{"compound": "rhombohedral Ba2OS", "space_group": "#166", "system": "(11-20) surface plane, thickness t = 6.2 Å", "method": "PBE+D3(BJ)", "EA [eV]": 1.24}